Within r²SCAN+U, CuMnVO4 [Cmcm] is found to have an effective mass of holes in the c direction of 1.4 m_e, an effective hole mass parallel to b of 2.3 m_e and a hole effective mass along the a axis of 6.5 m_e.